{"formula": "h-BN", "case": "boron-on-nitrogen antisite defect neighboring an oxygen-on-nitrogen substitution (B_N–O_N), at the measured lattice, charge +1, atom: N with 3 B at 1.41 to 1.47 Å, 2.5 Å from the defect", "xc": "r²SCAN ΔSCF", "remark": "such values missed their lab check", "binding-energy shift of the N 1s photoemission peak from its position in the defect-free material [eV]": 1.35, "N 1s initial-state CLS vs. defect-free bulk [eV]": 1.34, "ΔE_B(N 1s) due to final-state effects (vs. the pristine host) [eV]": 0.01}
{"formula": "gaseous W(CO)4(SMe2)", "case": "name: tetracarbonyl(dimethyl sulfide)tungsten", "xc": "G0W0@ωB97X-D3(BJ)//ωB97X-D3(BJ)", "remark": "not checked against measurements", "binding energy of the occupied level numbered 19 from the HOMO, degenerate sets counted once [eV]": 18.2, "binding energy of the occupied level numbered 20 from the HOMO, degenerate sets counted once [eV]": 18.6, "binding energy of the occupied level numbered 21 from the HOMO, degenerate sets counted once [eV]": 20.8, "binding energy of the occupied level numbered 22 from the HOMO, degenerate sets counted once [eV]": 23.8, "binding energy of the occupied level numbered 23 from the HOMO, degenerate sets counted once [eV]": 26.2, "binding energy of the occupied level numbered 24 from the HOMO, degenerate sets counted once [eV]": 33.1}
{"formula": "amorphous oxide of In and Ga in the atomic ratio 1:2", "case": "Ga atom (bonded to 4 O at 1.79 to 1.91 Å), no defects, quench #4", "xc": "r²SCAN with semicore states", "remark": "such values missed their lab check; a learned potential made the glass", "⁷¹Ga quadrupolar coupling constant C_Q [MHz]": 16.7}
{"formula": "amorphous HfO2 on amorphous InGaZn4O7", "case": "O atom (bonded to 3 Zn at 1.97 to 2.08 Å and 1 Hf at 2.12 Å; 2.9 Å from the defect's centre; 0.7 Å into the amorphous InGaZn4O7 from the interface) at an O vacancy (charge +2; 2.7 Å into the amorphous InGaZn4O7 from the interface) in a stack", "xc": "HSE06 ΔSCF", "remark": "atoms' shifts narrowly missed their lab check; one small model of the interface; includes a wider rearrangement of the stack", "O 1s core-level shift with respect to the mean binding energy in the interior of a-InGaZn4O7 without the defect [eV]": 0.23}
{"formula": "pristine β-Si3N4(10-10)", "case": "P atom (bonded to 3 H, and to Si of the surface) of intact adsorbed PH3, adsorbate coverage of 0.76 per nm²", "xc": "r²SCAN+rVV10", "P-H bond distance [angstrom]": 1.40, "adsorbate–surface P–Si bond length [angstrom]": 2.34, "vertical distance above the highest heavy atom of the adsorbate-free surface [angstrom]": 2.6}
{"formula": "wurtzite ZnO", "sg": "P63mc", "case": "Ag on Zn's site next to Na on Zn's site, charge -1, spin 1/2, about Cs symmetry, nucleus: O with 3 Zn at 1.94 to 1.95 Å and 1 Ag at 2.26 Å, 2.26 Å from the atom with the most spin, mean of 2 alike", "xc": "DD-PBE0 on HSE06 geometries", "remark": "sensitive to the k-mesh; the sign means little, as η is near 1", "C_Q(¹⁷O) [MHz]": -0.98}
{"formula": "Ta_Al near the a-Al2O3/a-InGaZnO4 interface", "case": "0.4 Å from interface 2 in a-Al2O3, coordinated by 4 O", "xc": "r²SCAN", "remark": "one site in one model; shallow levels aren't counted; includes a wider rearrangement of the stack", "lowest-formation-energy charge state across the whole amorphous InGaZnO4 band gap [e]": 2}
{"formula": "polar Pca2₁ ZrO2 with cation-site fractions of 3.12% Ca and 3.12% W", "case": "zero stress, single Zr30CaWO64 SQS, homogeneous polarization switching via Pbcm, O ions crossing the cation planes", "xc": "r²SCAN+rVV10", "remark": "not checked against measurements", "energy barrier for polarization reversal [meV per formula unit]": 129.3, "ΔE between final and initial polarization states, E_final − E_initial, with dopants kept on their original sites [meV per formula unit]": 0.1, "c-axis spontaneous polarization, half the polarization change on switching [μC/cm²]": 67.2}
{"formula": "single Rh atom adsorbed at the B step edge (triangular microfacet) of Al(111)", "xc": "PBEsol", "remark": "the same calculation in r2SCAN+rVV10 missed its lab check on barriers; the adatom is metastable, as it's lower once it enters or rearranges the surface", "activation energy for adatom hopping on the upper terrace [eV]": 0.193, "interlayer hopping barrier E_a, upper step edge → lower terrace [eV]": 0.502, "Ehrlich-Schwoebel (ES) barrier, hopping mechanism, as descent saddle minus terrace saddle [eV]": 0.498, "step-descent barrier by exchange, from the upper step edge [eV]": 0.006, "ESB for descent by exchange (descent transition state relative to terrace transition state) [eV]": 0.003}
{"formula": "monoclinic ZrO2", "sg": "P21/c", "case": "Ca on Zr's site next to interstitial H, charge 0, spin 1/2, about C1 symmetry, nucleus: Zr with 7 O at 2.05 to 2.32 Å, 2.14 Å from the atom with the most spin", "xc": "PBEsol on HSE06 geometries", "remark": "this charge is never the stable one", "⁹¹Zr nuclear quadrupole coupling constant (NQCC) [MHz]": 22.3, "Voronoi spin population of the atom [electrons]": -0.006}
{"formula": "amorphous oxide of In and Zn in the atomic ratio 1:5", "case": "O atom (neighbours Zn at 1.92 Å (which has 4 O), Zn at 1.98 Å (4 O), In at 2.18 Å (6 O), In at 2.20 Å (6 O)), pristine, quenched model 1, 1 eV broadening, energies calibrated against the measured ZnO peak", "xc": "r²SCAN with half a core hole", "remark": "such values missed their lab check; a learned potential made the glass", "O K-edge absorption threshold (taken at a cross-section of 0.25 Mb) [eV]": 531.59, "centroid energy of the O K-edge absorption spectrum between 528 and 548 eV [eV]": 538.71, "location of the 1st of 2 maxima in the O K-edge absorption cross-section [eV]": 534.3, "energy position of oxygen K-edge XANES peak 2 of 2 [eV]": 538.8}
{"formula": "amorphous oxide of Ga and Zn in the atomic ratio 1:5", "case": "O atom (neighbours Zn at 1.94 Å (which has 4 O), Zn at 1.95 Å (4 O), Zn at 2.00 Å (4 O), Zn at 2.16 Å (5 O)), pristine, quenched model 7, 1 eV broadening, energies calibrated against the measured ZnO peak", "xc": "r²SCAN with half a core hole", "remark": "not checked against measurements; a learned potential made the glass", "X-ray absorption cross-section σ at O K-edge peak 1 of 2 [Mb]": 1.15, "peak absorption cross section at the oxygen K edge (2nd peak out of 2) [Mb]": 0.61}